Relaxed structures from a DFT study of Ni(dmap) adsorbed on Al-terminated Ni2Al3(10-11)

They can include metastable forms and reference structures, such as a clean host or a free molecule. Learned potentials proposed many of the starting structures, and made any amorphous part.

A slab (Al60C5H12NNi31O), relaxed in rev-vdW-DF2 with the first 50 atoms held:
110
Lattice="11.7163 0 0 -5.5533 10.3166 0 0 0 27.5" pbc="T T F"
Al 5.361 1.13 6
Al 1.908 3.193 6
Al -1.546 5.256 6
Al 6.716 7.32 6
Al 3.262 9.383 6
Al 2.685 0.572 6.108
Al 8.154 1.882 6.054
Al -0.769 2.635 6.108
Al 4.7 3.946 6.054
Al 7.493 4.698 6.108
Al 1.246 6.009 6.054
Al 4.039 6.762 6.108
Al -2.208 8.072 6.054
Al 0.585 8.825 6.108
Al 6.055 10.136 6.054
Ni 9.837 0.777 7.418
Ni 6.383 2.841 7.418
Ni 2.929 4.904 7.418
Ni -0.524 6.967 7.418
Ni -3.978 9.031 7.418
Ni 7.162 0.221 7.528
Ni 3.708 2.284 7.528
Ni 0.254 4.348 7.528
Ni -3.2 6.411 7.528
Ni 5.063 8.474 7.528
Al 2.598 0.427 8.839
Al -0.856 2.49 8.839
Al 7.407 4.553 8.839
Al 3.953 6.617 8.839
Al 0.499 8.68 8.839
Al 5.391 1.179 8.892
Al 8.184 1.932 8.946
Al 1.937 3.243 8.892
Al 4.73 3.995 8.946
Al -1.517 5.306 8.892
Al 1.276 6.059 8.946
Al 6.746 7.369 8.892
Al -2.178 8.122 8.946
Al 3.292 9.433 8.892
Al 6.085 10.185 8.946
Ni 7.074 0.074 10.257
Ni 3.62 2.138 10.257
Ni 0.166 4.201 10.257
Ni -3.287 6.264 10.257
Ni 4.975 8.328 10.257
Ni 0.945 1.582 10.366
Ni 9.207 3.645 10.366
Ni 5.753 5.708 10.366
Ni 2.299 7.771 10.366
Ni -1.155 9.835 10.366
Al 4.661 3.864 11.643
Al -2.263 7.999 11.633
Al 6.011 10.061 11.63
Al 2.595 0.447 11.712
Al 8.091 1.775 11.69
Al -0.821 2.529 11.729
Al 7.414 4.575 11.709
Al -1.497 5.367 11.726
Al 1.195 5.917 11.651
Al 3.963 6.625 11.703
Al 3.336 9.46 11.747
Al 5.403 1.226 11.791
Al 1.972 3.274 11.782
Al 6.764 7.41 11.779
Al 0.533 8.745 11.759
Ni 9.12 3.477 13.131
Ni 9.877 0.865 13.162
Ni 5.631 5.52 13.215
Ni -0.477 7.05 13.23
Ni 2.187 7.591 13.163
Ni -1.27 9.655 13.174
Ni 0.811 1.39 13.272
Ni 6.485 2.922 13.305
Ni 2.985 4.979 13.282
Ni -3.937 9.123 13.274
Al 2.797 0.702 14.435
Al 4.515 3.569 14.391
Al 7.563 4.78 14.449
Al -1.507 5.225 14.39
Al 4.076 6.902 14.431
Al -2.368 7.802 14.407
Al 3.104 9.469 14.417
Al 5.799 9.809 14.36
Al 5.534 1.027 14.487
Al 1.808 3.212 14.482
Al 1.12 5.808 14.465
Al 6.707 7.298 14.488
Al -0.847 2.606 14.598
Al 0.534 8.751 14.618
Al 8.22 1.818 14.718
Ni 7.123 0.086 15.962
O 9.635 2.285 16.03
H 10.1 0.499 16.971
C 9.873 1.554 17.244
H 0.236 2.166 17.319
N 7.637 0.501 17.889
H 8.105 2.555 17.922
C -0.65 2.157 17.972
H 3.539 9.27 17.991
C 8.615 1.598 18.119
H 5.958 1.772 18.116
H -0.863 3.196 18.271
H 1.866 8.757 18.304
H 5.642 0.043 18.425
C 2.597 9.557 18.475
C 6.366 0.856 18.563
H -0.409 1.569 18.87
H 8.903 1.582 19.19
H 6.534 1.017 19.647
H 2.765 9.682 19.564

A slab (Al60C5H12NNi31O), relaxed in rev-vdW-DF2 with the first 50 atoms held:
110
Lattice="11.7163 0 0 -5.5533 10.3166 0 0 0 27.5" pbc="T T F"
Al 5.361 1.13 6
Al 1.908 3.193 6
Al -1.546 5.256 6
Al 6.716 7.32 6
Al 3.262 9.383 6
Al 2.685 0.572 6.108
Al 8.154 1.882 6.054
Al -0.769 2.635 6.108
Al 4.7 3.946 6.054
Al 7.493 4.698 6.108
Al 1.246 6.009 6.054
Al 4.039 6.762 6.108
Al -2.208 8.072 6.054
Al 0.585 8.825 6.108
Al 6.055 10.136 6.054
Ni 9.837 0.777 7.418
Ni 6.383 2.841 7.418
Ni 2.929 4.904 7.418
Ni -0.524 6.967 7.418
Ni -3.978 9.031 7.418
Ni 7.162 0.221 7.528
Ni 3.708 2.284 7.528
Ni 0.254 4.348 7.528
Ni -3.2 6.411 7.528
Ni 5.063 8.474 7.528
Al 2.598 0.427 8.839
Al -0.856 2.49 8.839
Al 7.407 4.553 8.839
Al 3.953 6.617 8.839
Al 0.499 8.68 8.839
Al 5.391 1.179 8.892
Al 8.184 1.932 8.946
Al 1.937 3.243 8.892
Al 4.73 3.995 8.946
Al -1.517 5.306 8.892
Al 1.276 6.059 8.946
Al 6.746 7.369 8.892
Al -2.178 8.122 8.946
Al 3.292 9.433 8.892
Al 6.085 10.185 8.946
Ni 7.074 0.074 10.257
Ni 3.62 2.138 10.257
Ni 0.166 4.201 10.257
Ni -3.287 6.264 10.257
Ni 4.975 8.328 10.257
Ni 0.945 1.582 10.366
Ni 9.207 3.645 10.366
Ni 5.753 5.708 10.366
Ni 2.299 7.771 10.366
Ni -1.155 9.835 10.366
Al 8.114 1.806 11.628
Al 4.663 3.862 11.633
Al -2.264 8.001 11.644
Al 2.616 0.446 11.717
Al -0.838 2.54 11.73
Al 1.982 3.288 11.733
Al 7.427 4.56 11.712
Al 1.189 5.92 11.65
Al 3.989 6.669 11.749
Al 0.499 8.693 11.702
Al 5.99 10.03 11.683
Al 5.421 1.216 11.775
Al -1.507 5.352 11.782
Al 6.778 7.403 11.794
Al 3.295 9.477 11.76
Ni 0.838 1.427 13.12
Ni 9.895 0.853 13.156
Ni 2.981 4.987 13.24
Ni 5.65 5.521 13.174
Ni 2.192 7.591 13.153
Ni -1.263 9.639 13.218
Ni 6.447 2.921 13.274
Ni 9.105 3.434 13.269
Ni -0.484 7.048 13.281
Ni -3.957 9.155 13.312
Al 7.991 1.506 14.361
Al 1.854 3.211 14.401
Al 4.537 3.672 14.403
Al 7.558 4.847 14.437
Al -2.441 7.732 14.393
Al 0.686 8.917 14.433
Al 2.715 0.669 14.465
Al 5.344 1.113 14.482
Al -1.477 5.17 14.481
Al 1.136 5.81 14.463
Al 6.575 7.399 14.497
Al 3.382 9.293 14.455
Al -0.766 2.537 14.615
Al 4.012 6.715 14.583
Al 5.944 10.143 14.678
O -0.554 1.238 16.003
Ni 5 8.376 15.965
C -0.22 1.265 17.394
H -0.032 3.42 17.441
H 0.873 1.105 17.492
H -4.141 9.345 17.451
N 5.499 9.077 17.833
H 9.652 0.318 17.946
H 10.07 2.82 17.907
C -0.564 2.626 17.986
H 7.106 7.716 17.971
C 10.727 0.178 18.147
C 6.92 8.786 18.13
H 4.855 7.166 18.483
H 3.592 8.428 18.492
C 4.65 8.223 18.699
H -0.272 2.677 19.045
H 10.899 0.334 19.233
H -4.557 9.051 19.18
H 4.861 8.425 19.769

A slab (Al60C5H12NNi31O), relaxed in rev-vdW-DF2 with the first 50 atoms held:
110
Lattice="11.7163 0 0 -5.5533 10.3166 0 0 0 27.5" pbc="T T F"
Al 5.361 1.13 6
Al 1.908 3.193 6
Al -1.546 5.256 6
Al 6.716 7.32 6
Al 3.262 9.383 6
Al 2.685 0.572 6.108
Al 8.154 1.882 6.054
Al -0.769 2.635 6.108
Al 4.7 3.946 6.054
Al 7.493 4.698 6.108
Al 1.246 6.009 6.054
Al 4.039 6.762 6.108
Al -2.208 8.072 6.054
Al 0.585 8.825 6.108
Al 6.055 10.136 6.054
Ni 9.837 0.777 7.418
Ni 6.383 2.841 7.418
Ni 2.929 4.904 7.418
Ni -0.524 6.967 7.418
Ni -3.978 9.031 7.418
Ni 7.162 0.221 7.528
Ni 3.708 2.284 7.528
Ni 0.254 4.348 7.528
Ni -3.2 6.411 7.528
Ni 5.063 8.474 7.528
Al 2.598 0.427 8.839
Al -0.856 2.49 8.839
Al 7.407 4.553 8.839
Al 3.953 6.617 8.839
Al 0.499 8.68 8.839
Al 5.391 1.179 8.892
Al 8.184 1.932 8.946
Al 1.937 3.243 8.892
Al 4.73 3.995 8.946
Al -1.517 5.306 8.892
Al 1.276 6.059 8.946
Al 6.746 7.369 8.892
Al -2.178 8.122 8.946
Al 3.292 9.433 8.892
Al 6.085 10.185 8.946
Ni 7.074 0.074 10.257
Ni 3.62 2.138 10.257
Ni 0.166 4.201 10.257
Ni -3.287 6.264 10.257
Ni 4.975 8.328 10.257
Ni 0.945 1.582 10.366
Ni 9.207 3.645 10.366
Ni 5.753 5.708 10.366
Ni 2.299 7.771 10.366
Ni -1.155 9.835 10.366
Al 8.112 1.798 11.639
Al 4.648 3.859 11.634
Al 1.195 5.919 11.633
Al -2.259 7.993 11.644
Al 2.61 0.441 11.706
Al -0.848 2.508 11.704
Al 7.415 4.568 11.701
Al 0.506 8.696 11.703
Al 5.991 10.036 11.692
Al 5.415 1.218 11.771
Al 1.961 3.278 11.768
Al -1.495 5.345 11.775
Al 3.985 6.671 11.757
Al 6.788 7.41 11.758
Al 3.304 9.483 11.772
Ni 0.844 1.416 13.188
Ni 9.085 3.474 13.189
Ni 5.629 5.516 13.171
Ni 2.182 7.572 13.16
Ni -1.245 9.646 13.194
Ni 9.925 0.857 13.268
Ni 6.459 2.908 13.268
Ni 2.969 4.97 13.266
Ni -0.497 7.064 13.273
Ni -3.954 9.148 13.282
Al 2.762 0.649 14.447
Al 8.031 1.558 14.408
Al 4.55 3.651 14.406
Al 7.511 4.815 14.44
Al 1.065 5.743 14.409
Al 6.561 7.383 14.421
Al -2.43 7.808 14.412
Al 5.39 1.093 14.477
Al -0.75 2.725 14.453
Al 1.889 3.175 14.476
Al -1.589 5.258 14.484
Al 0.684 8.891 14.452
Al 3.388 9.276 14.451
Al 3.982 6.685 14.602
Al 6.02 10.097 14.687
Ni 4.961 8.279 15.979
O 5.851 10.09 16.502
H -4.128 9.206 17.232
H 1.63 1.363 17.464
H 6.007 5.775 17.511
H 7.314 6.977 17.551
C -4.993 9.807 17.59
N 5.373 7.742 17.949
C 6.379 6.665 18.036
C 1.072 0.781 18.212
H 3.784 6.372 18.176
H 3.361 8.071 18.514
H 0.229 1.395 18.566
C 4.138 7.305 18.633
C 5.897 8.988 18.578
H 5.033 9.606 18.869
H 1.746 0.573 19.058
H 6.584 6.41 19.095
H 6.473 8.739 19.49
H 4.325 7.133 19.712

A slab (Al60C5H12NNi31O), relaxed in rev-vdW-DF2 with the first 50 atoms held:
110
Lattice="11.7163 0 0 -5.5533 10.3166 0 0 0 27.5" pbc="T T F"
Al 5.361 1.13 6
Al 1.908 3.193 6
Al -1.546 5.256 6
Al 6.716 7.32 6
Al 3.262 9.383 6
Al 2.685 0.572 6.108
Al 8.154 1.882 6.054
Al -0.769 2.635 6.108
Al 4.7 3.946 6.054
Al 7.493 4.698 6.108
Al 1.246 6.009 6.054
Al 4.039 6.762 6.108
Al -2.208 8.072 6.054
Al 0.585 8.825 6.108
Al 6.055 10.136 6.054
Ni 9.837 0.777 7.418
Ni 6.383 2.841 7.418
Ni 2.929 4.904 7.418
Ni -0.524 6.967 7.418
Ni -3.978 9.031 7.418
Ni 7.162 0.221 7.528
Ni 3.708 2.284 7.528
Ni 0.254 4.348 7.528
Ni -3.2 6.411 7.528
Ni 5.063 8.474 7.528
Al 2.598 0.427 8.839
Al -0.856 2.49 8.839
Al 7.407 4.553 8.839
Al 3.953 6.617 8.839
Al 0.499 8.68 8.839
Al 5.391 1.179 8.892
Al 8.184 1.932 8.946
Al 1.937 3.243 8.892
Al 4.73 3.995 8.946
Al -1.517 5.306 8.892
Al 1.276 6.059 8.946
Al 6.746 7.369 8.892
Al -2.178 8.122 8.946
Al 3.292 9.433 8.892
Al 6.085 10.185 8.946
Ni 7.074 0.074 10.257
Ni 3.62 2.138 10.257
Ni 0.166 4.201 10.257
Ni -3.287 6.264 10.257
Ni 4.975 8.328 10.257
Ni 0.945 1.582 10.366
Ni 9.207 3.645 10.366
Ni 5.753 5.708 10.366
Ni 2.299 7.771 10.366
Ni -1.155 9.835 10.366
Al 8.123 1.808 11.629
Al 1.185 5.928 11.647
Al 2.624 0.461 11.737
Al -0.842 2.535 11.731
Al 1.977 3.297 11.723
Al 4.665 3.865 11.652
Al 7.429 4.572 11.723
Al 3.979 6.659 11.733
Al -2.288 7.994 11.68
Al 0.5 8.683 11.695
Al 3.303 9.485 11.734
Al 6.001 10.028 11.677
Al 5.433 1.224 11.76
Al -1.503 5.354 11.782
Al 6.773 7.404 11.787
Ni 0.844 1.436 13.113
Ni 9.906 0.836 13.184
Ni 2.975 4.983 13.23
Ni 5.651 5.551 13.22
Ni 2.187 7.579 13.183
Ni -3.962 9.133 13.232
Ni -1.237 9.669 13.17
Ni 6.447 2.929 13.271
Ni 9.103 3.426 13.269
Ni -0.497 7.066 13.295
Al 7.969 1.488 14.359
Al 1.918 3.164 14.388
Al 4.556 3.716 14.442
Al 1.091 5.745 14.438
Al 0.69 8.961 14.426
Al 3.406 9.288 14.402
Al 5.291 1.154 14.461
Al 7.542 4.807 14.472
Al -1.544 5.219 14.484
Al 6.581 7.414 14.522
Al 2.668 0.551 14.558
Al -0.748 2.585 14.607
Al 3.998 6.717 14.552
Al -2.34 7.886 14.552
Al 5.959 10.213 14.722
Ni -3.987 9.098 15.781
O -0.571 1.302 16.043
H 1.184 1.806 17.026
C 0.154 1.471 17.275
H -0.622 3.473 17.525
N -4.205 9.543 17.718
H 2.831 0.753 17.794
H 5.439 9.909 17.832
C 0.21 0.14 18.038
H 6.327 7.807 17.997
H -2.119 9.418 18.045
C -0.538 2.542 18.106
H -3.632 7.559 18.192
C -2.945 10.106 18.267
H 10.164 2.217 18.387
C 7.252 8.245 18.394
H 0.034 2.757 19.021
H 0.248 0.349 19.126
H -3.034 10.24 19.363
H 7.154 8.395 19.488

A slab (Al60C5H12NNi31O), relaxed in rev-vdW-DF2 with the first 50 atoms held:
110
Lattice="11.7163 0 0 -5.5533 10.3166 0 0 0 27.5" pbc="T T F"
Al 5.361 1.13 6
Al 1.908 3.193 6
Al -1.546 5.256 6
Al 6.716 7.32 6
Al 3.262 9.383 6
Al 2.685 0.572 6.108
Al 8.154 1.882 6.054
Al -0.769 2.635 6.108
Al 4.7 3.946 6.054
Al 7.493 4.698 6.108
Al 1.246 6.009 6.054
Al 4.039 6.762 6.108
Al -2.208 8.072 6.054
Al 0.585 8.825 6.108
Al 6.055 10.136 6.054
Ni 9.837 0.777 7.418
Ni 6.383 2.841 7.418
Ni 2.929 4.904 7.418
Ni -0.524 6.967 7.418
Ni -3.978 9.031 7.418
Ni 7.162 0.221 7.528
Ni 3.708 2.284 7.528
Ni 0.254 4.348 7.528
Ni -3.2 6.411 7.528
Ni 5.063 8.474 7.528
Al 2.598 0.427 8.839
Al -0.856 2.49 8.839
Al 7.407 4.553 8.839
Al 3.953 6.617 8.839
Al 0.499 8.68 8.839
Al 5.391 1.179 8.892
Al 8.184 1.932 8.946
Al 1.937 3.243 8.892
Al 4.73 3.995 8.946
Al -1.517 5.306 8.892
Al 1.276 6.059 8.946
Al 6.746 7.369 8.892
Al -2.178 8.122 8.946
Al 3.292 9.433 8.892
Al 6.085 10.185 8.946
Ni 7.074 0.074 10.257
Ni 3.62 2.138 10.257
Ni 0.166 4.201 10.257
Ni -3.287 6.264 10.257
Ni 4.975 8.328 10.257
Ni 0.945 1.582 10.366
Ni 9.207 3.645 10.366
Ni 5.753 5.708 10.366
Ni 2.299 7.771 10.366
Ni -1.155 9.835 10.366
Al 4.645 3.872 11.634
Al 1.203 5.935 11.63
Al 6.016 10.054 11.643
Al 2.606 0.449 11.71
Al 5.411 1.24 11.726
Al 8.103 1.791 11.651
Al -0.846 2.498 11.703
Al -1.472 5.333 11.746
Al 3.95 6.637 11.712
Al -2.271 7.965 11.69
Al 0.534 8.718 11.729
Al 1.956 3.284 11.779
Al 7.441 4.619 11.759
Al 6.758 7.416 11.792
Al 3.327 9.464 11.782
Ni -1.242 9.667 13.132
Ni 0.823 1.393 13.215
Ni 6.431 2.924 13.229
Ni 9.095 3.465 13.163
Ni 5.638 5.528 13.174
Ni -0.485 7.055 13.162
Ni 9.893 0.852 13.282
Ni 2.971 4.997 13.274
Ni 2.166 7.58 13.271
Ni -3.877 9.112 13.305
Al 2.754 0.653 14.449
Al 5.4 1.099 14.39
Al -0.732 2.775 14.431
Al 4.54 3.676 14.407
Al -1.704 5.343 14.415
Al 0.991 5.682 14.36
Al 4.153 6.892 14.435
Al 5.87 9.758 14.391
Al 8.027 1.681 14.465
Al 1.899 3.172 14.488
Al 6.89 7.217 14.488
Al 3.164 9.402 14.482
Al 7.442 4.624 14.618
Al 0.508 8.797 14.597
Al -2.14 8.008 14.72
Ni -3.235 6.275 15.962
O -0.724 8.476 16.03
H -0.24 6.693 16.966
C -0.477 7.745 17.242
H 1.597 8.377 17.314
N -2.703 6.671 17.887
H -2.249 8.727 17.932
H -1.237 5.132 17.956
C 0.712 8.358 17.969
C -1.732 7.774 18.12
H 7.327 7.926 18.146
H 8.814 4.605 18.285
H 0.489 9.393 18.272
H 7.027 6.192 18.439
C -2.174 5.408 18.455
C 7.747 7.009 18.579
H 0.962 7.769 18.865
H -1.439 7.752 19.19
H -1.994 5.523 19.543
H -3.791 7.159 19.663
